Calculated properties

Within r2SCAN+rVV10, In2P2S6 [Pc] is found to have a cell volume per atom of 23.9 Å^3/atom. the Eu-Gd-Mg compound EuGdMg2 [P4/mmm] was studied in r2SCAN, where its cell volume per atom equals 30.3 Å^3/atom. the Ba-Pd-Ag compound Ba5Pd2Ag [I4/mcm] was studied in r2SCAN, where its cell volume per atom equals 37.5 Å^3/atom. the Ti-Ta-Ru compound Ti3TaRu4 [I4/mmm] was studied in r2SCAN, where its cell volume per atom equals 14.7 Å^3/atom. Within r2SCAN+U+rVV10, manganese indium iodide (Mn3InI8) [R-3m] is found to have a cell volume per atom of 35.1 Å^3/atom. Sc8PTe4Se3 [R-3m] was studied in r2SCAN, where its cell volume per atom equals 22.6 Å^3/atom. Within r2SCAN, the Sc-Mn-Al-Sn compound Sc3MnAl3Sn2 [P-62m] is found to have a cell volume per atom of 19.6 Å^3/atom. potassium chromium plutonium sulfide (K4CrPu3S8) [R-3m] was studied in r2SCAN+rVV10, where its cell volume per atom equals 25.2 Å^3/atom. Within r2SCAN, yttrium iron cobalt phosphide (Y2Fe6Co6P7) [P-6] is found to have a cell volume per atom of 12.0 Å^3/atom. Within r2SCAN+U, MnGe(SO4)3 [R3c] is found to have a cell volume per atom of 12.8 Å^3/atom. Within r2SCAN+rVV10, RbKSiSe2S [C2/m] is found to have a cell volume per atom of 30.5 Å^3/atom. the Ti-W-Mn compound TiW2Mn [F-43m] was studied in r2SCAN, where its cell volume per atom equals 14.9 Å^3/atom.